| Formula | Symmetry | Functional | Time between a hot electron's emissions of polar phonons [fs] | Cooling rate of a hot electron by polar phonons [eV/ps] | Mass of a hot electron [mₑ] | Time between a hot hole's emissions of polar phonons [fs] | Cooling rate of a hot hole by polar phonons [eV/ps] | Mass of a hot hole [mₑ] |
|---|---|---|---|---|---|---|---|---|
| CdLi2Se2 | P3m1, trigonal | r²SCAN | 11.3 | 2.060 | 0.187 | 4.8 | 4.925 | 1.112 |
| Pt3Rb2Se4 | Fmmm, orthorhombic | r2SCAN+rVV10 | 14.5 | 0.331 | 0.795 | 14.1 | 0.336 | 0.893 |